Simulation summary

ZrO$_{2}$ in the tetragonal P42/nmc structure with Ca replacing 3.12% of the cations, charge-balanced by vacancies on 1.56% of the O sites, clamped to the polar phase's (111) plane at 0% biaxial strain, in its own lowest orientation, one quasi-random Zr31CaO63 cell by r2SCAN+rVV10 → mean BEC of Ca 2.54 e, mean BEC of Zr 5.41 e, mean BEC of O -2.70 e
the aqueous conversion of [AsO2(HO2)(OH)]⁻ (tetrahedral, singlet, ligand bound by 1 O, protonated at O) to [As(HO2)(OH)5]⁻ (octahedral, singlet, ligand bound by 1 O, protonated at O), balanced by liquid water; ligand, in any protonation state: peroxide by ωB97M-V/SMD//B3LYP-D4 with 12 explicit outer waters and a learned potential's vibrations (remark: not checked against measurements; unsure by about 10 kJ/mol) → ΔG° at 25 °C 25.0 kJ mol⁻¹
α-cristobalite SiO$_{2}$(101) with a single-silanol density of 4.9 nm⁻², band of the bend of CH bonded to two C and Ru (mixed with the C-C stretch of CH bonded to two C and Ru; wag of CH2 bonded to two C; the 2nd highest in wavenumber of 5 such; one mode per cell) at the reacting site after the step O-H* + Ru(EtCp)(dmpd) → O-Ru(EtCp)* + Hdmpd (dmpd = 2,4-dimethylpentadienyl), 1.6 nm² cell by DFT (PBEsol) (remark: not checked against measurements; the product may have lower forms) → IR intensity per cell with the field normal to the surface 3.6 km/mol
Si2N2O on Si(001), Si dangling bond (backed by three Si, a centre of the Pb family) near the interface, 0.8 Å into the Si from interface 1, total charge 0, reaction: Si-H → H in one of that atom's back bonds by r2SCAN meta-GGA (remark: one path at one site in one model; the products have a lower arrangement; only H's modes are counted, with one too many at the saddle; the same calculation in HSE06 missed its lab check) → ZPE correction to the forward barrier (H) -0.047 eV, ZPE correction to the forward barrier (D) -0.033 eV, zero-point contribution to the barrier of the back reaction with hydrogen -0.003 eV, ΔZPE of the reverse barrier with deuterium -0.002 eV, zero-point energy correction to the reaction energy, with hydrogen -0.043 eV, ZPE(final state) − ZPE(initial state), D isotope -0.031 eV
gas-phase dissociative attachment (e + SiH$_{3}$(OCH$_{2}$CF$_{3}$) → OCH$_{2}$CF$_{3}$ + SiH$_{3}$⁻) by PBE0-D3(BJ)//ωB97X-D3(BJ) (remark: not checked against measurements) → thermodynamic energy threshold E$_{thr}$ at 0 K 3.15 eV
clean NiAl(110) slab, surface Ni atom (bonded to 6 Al and 4 Ni, and to Cl of the adsorbate; 0.1 Å below the adsorbate-free surface's top heavy atom; one of 2 alike) beside adsorbed atomic Cl, coverage 1.08 per nm² by r2SCAN+rVV10 → length of the shortest nickel–aluminum bond 2.39 Å, Ni-Al bond length (max) 2.61 Å, minimum bond distance r$_{min}$(Ni–Ni) 2.79 Å, maximum Ni–Ni bond length 2.88 Å, nickel–chlorine bond distance to the adsorbate 2.46 Å
adsorbed Ti(HF)NF$_{2}$ on N/Ti-terminated TiN(100) by optB88-vdW//rev-vdW-DF2 (remark: the same calculation in rev-vdW-DF2 missed its lab check; a bond is so stretched that an adsorbate may be little more than its pieces; some starts fell apart, so it may be short-lived) → E$_{f}$ (vs. Ti(s), HF(g), NH$_{3}$(g), H$_{2}$(g)) -5.51 eV
amorphous InGaZnO4 of low density (5.53 g/cm³), O atom (bonded to 1 In, 2 Ga and 1 Zn at 1.91 to 2.23 Å), defect-free, quenched sample 6 by LAK on r2SCAN geometries (remark: such values missed their lab check; a learned potential made the glass) → C_Q(¹⁷O) 2.61 MHz
SiHCH$_{3}$* → CH$_{3}$* + SiH* on W(110) by optB88-vdW//rev-vdW-DF2 (remark: not checked against measurements) → ΔE$_{rxn}$ (species adsorbed separately) -0.02 eV
the gas-phase reaction SiF → Si + F by PBE0-D3(BJ) → bond dissociation energy at 298 K (as an enthalpy) 575.6 kJ mol⁻¹, ΔS of reaction at T = 298 K and p = 1 bar 101 J/(mol K)
interstitial H in amorphous In-Ga-Zn oxide (In:Ga:Zn = 2:1:1) by r2SCAN meta-GGA (remark: a learned potential made the glass; not checked against measurements; the RPA puts such levels lower in energy) → standard deviation over sites of the (+1/-1) transition level (only hydride configurations counted for charge -1) 0.16 eV
amorphous multicomponent oxide with In, Ga and Zn cations in a mole ratio of 4:2:3, In atom (bonded to 6 O at 2.12 to 2.43 Å), defect-free, quenched sample 6 by LAK on r2SCAN geometries (remark: such values missed their lab check, which had only other elements; a learned potential made the glass; the sign means little, as η is near 1) → ¹¹⁵In quadrupole coupling C_Q (eQV_zz/h) -155 MHz